Calculated properties

formula, case, functional, remark, result
bare Ru(0001), "reaction Ru(tmm)(CO)3 → Ru(tmm)(CO)3* (between the inhibitors; Ru(tmm)(CO)3 = tricarbonyl(trimethylenemethane)ruthenium) at a full inhibitor layer of (dimethylamino)trimethylsilane (bound by SiMe3(NMe2) → SiC5H14N* + ½ H2; 1.9 per nm²), 1.57 nm² cell", r²SCAN+rVV10, "not checked against measurements; the inhibitors move aside, over an unknown barrier", energy change of reaction from isolated reactants to adsorbed products -2.16 eV
bare Mo(110), "reaction Mo(NtBu)2(NMe2)2 → Mo(NtBu)(NMe2)2* + NtBu* (Mo(NtBu)2(NMe2)2 = bis(tert-butylimido)bis(dimethylamido)molybdenum) at a full inhibitor layer of 3-hexyne (bound by hexyne → C6H9* + ½ H2; 3.3 per nm²), less one molecule per cell,, 1.54 nm² cell", rev-vdW-DF2//r²SCAN+rVV10, "not checked against measurements; the inhibitors move aside, over an unknown barrier", energy change of reaction from isolated reactants to adsorbed products 0.97 eV
α-quartz SiO2(0001) surface with 9.7 geminal OH groups per nm², "etch step (*O)Si(OH)3 + H2O(g) + NH3(g) → *OH + NH3(g) + Si(OH)4(g) (H2O breaking the last Si-O back bond, with NH3 as the proton's relay; once the site has reacted with 1 H2O), 1.44 nm² supercell", rev-vdW-DF2//r²SCAN+rVV10, not checked against measurements; other bonds change too, energy of the separated products relative to the separated reactants 0.77 eV; ΔE (separated reactants → adsorbed products) -0.84 eV; E_des (both gaseous products together) 1.62 eV